First-principles data

DFT-PBE gives Ni3Pt [P2/m, #10] a mean distance from the Ni site to its 14 nearest neighbours of 2.709 Å.